Calculated properties

With HSE06-D3(BJ)//r2SCAN+rVV10, we obtain for the reaction CH3* + H* → CH4(g) (recombinative desorption) at two neighbouring top atoms (Ga-CH3 and Ga-H) on otherwise H-covered GaN(0001), with one Al atom in the nearest like top site that isn't bonded to the site (H on three top atoms in four, 1.05 nm² cell) (remark: r2SCAN+rVV10 missed its lab check on barriers) an activation energy of 2.62 eV and a reverse barrier height with respect to the products in their adsorbed state of 0.55 eV.
Calculations on one K atom on free-standing monolayer 1H-WS2 with two neighbouring empty S columns with RPBE on r2SCAN+rVV10 geometries (remark: not checked against measurements) yield an activation energy for penetration of the sheet from the site where it lands of 6.22 eV.
With B2GP-PLYP-D3(BJ)//ωB97X-D3(BJ), we obtain for the gas-phase dissociative ionization e⁻ + GeCl2(NMe3) → GeCl(NMe3) + Cl⁺ + 2 e⁻ (remark: not checked against measurements) a thermodynamic threshold (T = 0 K) of 17.03 eV.
With HISS, we obtain for O_i defect in amorphous In-Ga-Zn oxide, cation ratio In:Ga:Zn = 4:2:3 (at a site where it rests at charge 0 as a peroxide ion, with O bonded to Ga at 1.96 Å, In at 2.19 Å, and O bonded to In at 2.09 Å, Zn at 2.19 Å, In at 2.64 Å) (remark: a learned potential made the glass; not checked against measurements, and a related check on crystals missed; a single hole may be bound too weakly; one site in one model; includes a lasting rearrangement of the glass) a (0/-) acceptor level below the conduction band of 1.21 eV, a (-/2-) double acceptor level below the conduction band of 1.66 eV, an acceptor ionization energy (0/-) of 2.11 eV and a (-/2-) double acceptor level above the valence band of 1.65 eV.
Calculations on the etch step (*C)3SiH + HF(g) → (*C)3SiF + H2(g) (HF replacing H) on H-covered 4H-SiC(0001) with one adatom bound to each topmost Si (0.98 nm² cell) with transition-state theory on HSE06-D3(BJ)//r2SCAN+rVV10 with a ωB97M-V cluster correction (remark: r2SCAN+rVV10 missed its lab check on barriers; on the hexagonally stacked one of this polytype's two terraces) yield a log₁₀ of the barrier-crossing rate (s⁻¹ per free site) from the gas phase at 25 °C and 1 Torr of -21.8, a log₁₀ of the barrier-crossing rate (s⁻¹ per free site) from the gas phase at 250 °C and 1 Torr of -11.0 and a log₁₀ of the barrier-crossing rate (s⁻¹ per free site) from the gas phase at 600 °C and 1 Torr of -5.2.
Calculations on tetragonal WSi₂(110)/TiN(111) CSL heterointerface (Ti-terminated TiN) with interstitial C (one solute atom per 0.71 nm², matched at 4:9 surface cells, rotated by 0.2°, TiN strained by 1.2% and 0.4%) with RPBE (remark: the same calculation in r2SCAN missed its lab check; an idealized interface, with no sites tried inside the TiN; the conductor would break within itself first) yield a Δ(2γ_int) per solute atom in the Rice-Wang model, solute on the TiN fracture surface (negative = embrittling) of -1.04 eV.
With scalar-relativistic MP2, we obtain for an isolated pair of neutral S and Cd atoms (lowest electronic state found, relative to the separate atoms) (remark: not checked against measurements) an interatomic potential at 0.6 Å of 819.5 eV, an interatomic potential at 0.7 Å of 498.5 eV, an interatomic potential at 0.8 Å of 296.7 eV, an interatomic potential at 0.9 Å of 178.7 eV, an interatomic potential at 1 Å of 110.6 eV and an interatomic potential at 1.1 Å of 70.25 eV.
Calculations on interstitial H near the interface of monoclinic HfO2(001) on amorphous SiO2 (0.6 Å into the monoclinic HfO2 from interface 2, bonded to 1 O at charge +2, bonded to 1 Hf + 1 Si at charge -1) with HSE06 (remark: one site in one model; its depth differs with its charge; this method missed its lab check; includes rebonding) yield a configuration-coordinate difference ΔQ between the +1 and -1 charge states of 11.8 amu^½ Å.
Calculations on the gas-phase reaction Ru(cyclo[CHCHCHCHN])(EtCp) + Si(OH)(NH2)3 → Ru(cyclo[CHCHCHCHN])(OSi(NH2)3) + EtCpH (second reactant: a molecular model of a silanol on nitride; surface modeled: silicon nitride; EtCpH: 1-ethylcyclopentadiene) with ωB97X-D3(BJ) (remark: the new group bends back onto the metal, which a surface may not allow) yield a change in entropy from reactants to products at 298 K and 1 bar of 10.0 J/(mol K) and a zero-point energy correction to the reaction enthalpy of -1.9 kJ/mol.
Calculations on the reaction [C2H3O2]* + CoCp2 → C5H5* + [C2H3O2]Co(C5H5) (CoCp2 = bis(cyclopentadienyl)cobalt) at a full inhibitor layer of acetic acid (bound by AcOH + OH* → C2H3O2* + H2O; 3.4 per nm²), less one molecule per cell, on amorphous SiO2 with 4.1 OH per nm² (1.45 nm² cell) with rev-vdW-DF2//r2SCAN+rVV10 (remark: not checked against measurements; one patch of a glass that a learned potential made; the slab has a lower form) yield an overall energy change of reaction from isolated reactants to isolated products of 1.51 eV.
Calculations on the CHF₂CHF + H channel of gas-phase CH₂FCHF₂ dissociation (parent molecule: 1,1,2-trifluoroethane) with PBE0-D3(BJ)//ωB97X-D3(BJ) (remark: not checked against measurements) yield a 0 K bond dissociation energy of 4.10 eV.
With CCSD(T)//ωB97X-D3(BJ), we obtain for the gas-phase dissociative ionization e⁻ + BMe2(NH3) → BMe(NH3)⁺ + CH3 + 2 e⁻ (remark: not checked against measurements) a thermodynamic threshold (T = 0 K) of 9.52 eV.
Calculations on GaN (P63mc) with Te on 2.08% of the N sites (9.2×10²⁰ cm⁻³) (periodic array of neutral dopants, at the undoped r2SCAN lattice, no spin-orbit coupling) with LAK on r2SCAN geometries (remark: not checked against measurements) yield a shift caused by doping in the lowest of the levels split from the top of the valence band of -0.344 eV, a VBM spectral weight (lowest split component) of 14 %, a ΔE on doping of the 2nd-lowest split VBM level of 0.095 eV and a spectral weight carried by the second-lowest component of the split valence band maximum of 80 %.
Calculations on the surface reaction Al(CH₃)₃(ads) + ScCl₃(ads) → Al(CH₃)₃Cl(ads) + ScCl₂(ads) on Al/Sc-terminated Al₃Sc(111) with harmonic transition-state theory on optB88-vdW//rev-vdW-DF2 (remark: the same calculation in rev-vdW-DF2 missed its lab check on barriers; only an estimate, as no saddle converged) yield a log10 k_fwd (s⁻¹ per site, unit coverages) at 200 °C of 0.2, a log10 k_fwd (s⁻¹ per site, unit coverages) at 300 °C of 2.2 and a log10 k_fwd (s⁻¹ per site, unit coverages) at 400 °C of 3.6.
Calculations on the 180° wall between polar domains on the (101̄0) plane of wurtzite Al₀.₆₆₇Mg₀.₁₆₇Ti₀.₁₆₇N (the zigzag inversion boundary IDB*, one random arrangement of 216 sites) with r2SCAN on r2SCAN+rVV10 geometries (remark: not checked against measurements) yield a domain wall energy density of 185 mJ/m² and a mean barrier for sideways motion of the flat domain wall by one step of 376 mJ/m².
Calculations on a free pair of neutral potassium and lutetium atoms (lowest electronic state found, relative to the separate atoms) with scalar-relativistic LDA (remark: not checked against measurements) yield an interatomic potential at 0.7 Å of 568.0 eV, an interatomic potential at 0.8 Å of 344.6 eV, an interatomic potential at 0.9 Å of 213.6 eV, an interatomic potential at 1 Å of 137.4 eV, an interatomic potential at 1.1 Å of 89.94 eV and an interatomic potential at 1.2 Å of 60.31 eV.
Calculations on O-site S in indium gallium zinc oxide (InGaZnO₄) (P2/m) (with its cations ordered, on the O site with 1 Ga + 3 In neighbours at a mean 2.15 Å, net spin 1 μB at charge +1 and 0 μB at charge 0, in a metastable form at charge +1) with HSE06 + one-dimensional multiphonon theory (remark: one charge is never the lowest (negative U); other routes probably dominate; such values missed their lab check badly, and real capture can be far faster) yield a σn (direct multiphonon, 300 K, q = +1) of 1.6e-20 cm², a σn (direct multiphonon, 150 K, q = +1) of 4.9e-22 cm², a σn (direct multiphonon, 450 K, q = +1) of 1.6e-19 cm², an electron trapping coefficient at 300 K via direct multiphonon emission, trap charge state +1 prior to capture of 3.6e-13 cm³/s and a thermal activation energy of σn near 300 K, electron capture at q = +1 of 0.15 eV.
Calculations on an intermediate of the gas-phase reaction Si(OCH3)3(CH2CH2CH3) + cyclo[OSiH2OSiH2OSiH2] → Si(OCH3)2(CH2CH2CH3)(OSiH2OSiH2OSiH2OCH3) (singlet, with both the old and the new bonds; second reactant: a molecular model of a siloxane ring of three Si; surface modeled: silica) with ωB97X-D3(BJ) yield an entropy relative to the separated reactants at 298 K and 1 bar of -210.4 J/(mol K), an O–Si distance for the extra bond between the two reactants of 2.02 angstrom, an O–Si Mayer BO (additional inter-reactant bond) of 0.41 and a Hirshfeld partial charge summed over the first reactant's atoms of 0.17 e.
Calculations on chlorine replacing one titanium atom 4.2 Å below the silicon-terminated (021) face of C49-TiSi₂ (axes a < c < b, Cl relaxes off the site) with r2SCAN+rVV10 on rescaled rev-vdW-DF2 geometries (remark: the same calculation in rev-vdW-DF2 missed its lab check on pure metals; the real surface would probably be partly covered by its own adatoms) yield a ΔE for host + HCl(g) → host with Cl replacing one Ti + ½ H₂(g) + Ti(s) of 6.76 eV.
Calculations on the gas-phase reaction [Ga(NHtBu)3]2 → 2 Ga(NHtBu)3 with a collision-limit estimate on ωB97M(2)//PBE0-D3(BJ) (remark: not checked against measurements) yield an upper-limit estimate of log10(k∞ / s⁻¹) at T = 200 °C of 4.3, an upper-limit estimate of log10(k∞ / s⁻¹) at T = 300 °C of 7.4 and an upper-limit estimate of log10(k∞ / s⁻¹) at T = 400 °C of 9.6.
Calculations on a fully strained (unrelaxed in-plane) epitaxial W layer on Pt(110) with rev-vdW-DF2 (remark: the same calculation in r2SCAN+rVV10 missed its lab check on wetting) yield an energy per atom to add ML 1, referenced to strain-free bulk metal (negative if wetting) of 0.36 eV, a layer 2 addition energy per atom, relative to the equilibrium bulk metal of 0.48 eV, a layer 3 addition energy per atom, relative to the equilibrium bulk metal of 0.29 eV, a Δγ for the first monolayer, bulk-metal reference of 0.53 J m⁻², a −E_ads per atom for the first monolayer, relative to free atoms (positive = bound) of 8.37 eV and an overlayer-to-subsurface energy difference per atom, E_sub − E_surf, for the first ML capped by one substrate layer of -1.17 eV.
Calculations on one impact of a neutral 15 eV Ar atom on clean Mo(110) (incident along the normal, on a line that passes 0.87 Å from Mo at the top and 0.84 Å from Mo 2.1 Å below the top, slab at 0 K, depths below the host's highest atom, negative above it) with r2SCAN molecular dynamics (remark: one trajectory, not a mean) yield a slab KE at t = 166.5 fs of 3.37 eV and a slab KE at t = 292.5 fs of 2.66 eV.
With DD-PBE0, we obtain for single hydrogen atom at an oxygen vacancy site in amorphous In-Ga-Zn oxide, cation ratio In:Ga:Zn = 3:1:2 (remark: a learned potential made the glass; not checked against measurements; in r2SCAN it would probably ionise first at some sites) a σ_sites of the minimum single-hop barrier for H moving from a metal to a hydroxyl, q = +1 of 0.45 eV and a standard deviation among sites of the lowest barrier to a single H jump between cations, q = +1 of 0.46 eV.
Calculations on the reaction of the HF₂⁻ anion with TaO(OH)₂–OTaO(OH)₂ (model compound for Ta₂O₅) that cleaves the Ta–O linkage in water (3 further explicit waters, etchant at 1 mol/L, a path on which the metal first binds the new group) with ωB97M-V/SMD//B3LYP-D4 (remark: this method missed its lab check; includes the metal's uptake of water; the metal may hold too few waters; forms with a further bridge, which can be much lower, were left out) yield an electronic energy ΔE of the prereaction complex referenced to the free reactants of -136.7 kJ/mol, an electronic energy of TS1 (Ta–F bond formation and H transfer) relative to the separated reactants of -111.0 kJ/mol, a ΔEel(INT1, bond intact, new non-aqua ligand on the metal) vs. separated reactants of -184.0 kJ/mol, an electronic energy of the second transition state relative to the separated reactants (Ta-F forms and H transfer) of -165.0 kJ/mol, an electronic energy, with respect to the isolated reactants, of the second intermediate with the bond unbroken and a new group other than H2O bound to the metal centre of -241.8 kJ/mol and a ΔE‡ of TS3 for 2 H transfers, measured from the separated reactants of -177.1 kJ/mol.
Calculations on one H2O molecule in Si₄O₅N₂ (amorphous) (at one cell's lowest site, centred 2.36 Å from the nearest atom of the undisturbed glass, closest contact H to O 1.34 Å) with PBE0-D3(BJ) on r2SCAN+rVV10 geometries (remark: not checked against measurements; a learned potential made the glass; bonds of the glass change; for the intact gas, which may also react with the glass) yield a ΔE_sol (free gas → dissolved state, negative if exothermic) of -1.08 eV.
With optB88-vdW//rev-vdW-DF2, we obtain for the reaction TiBr2* → TiBr* + Br* on Si-terminated TiSi(210) (axes b < c < a) (remark: this method puts whole depositions too far uphill) a reaction energy with each species adsorbed separately of 1.02 eV.
With PBEsol on HSE06 geometries, we obtain for a Cu substitutional in diamond (carbon) (charge +1, spin 1, about C3v symmetry, nucleus: C with 3 C at 1.49 to 1.52 Å and 1 Cu at 1.79 Å, 1.79 Å from the atom with the most spin, mean of 3 alike) an isotropic HFCC for ¹³C of 15.4 MHz, an anisotropic ¹³C HFC A_aniso (A∥ = A_iso + 2A_aniso) of 18.5 MHz and a site spin magnetisation (Voronoi-cell integration) of 0.298 electrons.
Calculations on the first transition state in the aqueous oxidation of the Si-H bond of Si(SiH3)(CH3)(OH)-H (a cluster model of silicon with carbon) by H2O2 (3 further explicit waters, etchant at 1 mol/L, multistep oxidation; at this point: Si-O forms and 2 H transfers) with ωB97M-V/SMD//B3LYP-D4 yield a Si(central)–H(leaving) Wiberg index of 0.88, an IAO-derived charge of the silicon center of 1.07 e, an IAO charge on the leaving H of -0.21 e and a bond order (Wiberg) of the nascent Si–O bond of 0.41.
Calculations on an isolated slab with 6 metal-atom layers built from bulk P42/nmc HfO₂ in the (101) orientation (indexed on a 3.6 × 3.6 × 5.2 Å cell, bare, doped with 1 Al for Hf and 1 F for O per 45 Å² cell, dopants in the second cation layer) with r2SCAN+rVV10 (remark: not checked against measurements; the doped film is only metastable) yield an ECN_av(Al) of 5.7, an average Al bond length of 1.919 angstrom, an average Bader effective charge of Al of 2.53 e, a mean number of cations bound to F of 2, an average F bond length of 2.140 angstrom and an average Bader effective charge of F of -0.87 e.
Calculations on a slab model of the orthorhombic Pca21 Hf₀.₅Zr₀.₅O₂ (001) surface (free-standing, 6 cation layers) (polar axis c, Hf and Zr in alternate planes, with 3 H2O taken up on each face per 26 Å² cell, faces named by its polarization as cut) with r2SCAN+rVV10 (remark: not checked against measurements) yield a bulk energy difference ΔE, parent phase minus monoclinic (P21/c) phase of 39.3 meV per cation.
With HSE06-D3(BJ)//r2SCAN+rVV10, we obtain for the reaction AsH* → As* + H* (decomposition of an adsorbed fragment; the group's H moves to a surface Ge atom that is two bonds from its site) bridging the two atoms of one dimer (Ge and Ge) on otherwise clean Si(001)-2×1, with its top layer of Ge (2.36 nm² cell) (remark: not checked against measurements) a reaction energy of 0.29 eV.
With RPBE//r2SCAN+rVV10, we obtain for the reaction O-Sn(NMe2)3* + H2O → O-Sn(NMe2)2(OH)* + HNMe2 (co-reactant's ligand exchange; following O-H* + Sn(NMe2)4 → O-Sn(NMe2)3* + HNMe2; the grafted Sn is bonded to one O of the surface) on hydroxylated In₂O₃ (bixbyite) (111), 3.4 bridging OH/nm^2 (1.78 nm² cell) (remark: not checked against measurements) a pre-reaction adsorption energy, negative when bound of -0.31 eV, a reaction energy after desorption of the gaseous product, relative to the separated reactants of -0.82 eV, an energy of the adsorbed products relative to the separated reactants, before desorption of -0.88 eV and a desorption energy of the gas-phase product of 0.06 eV.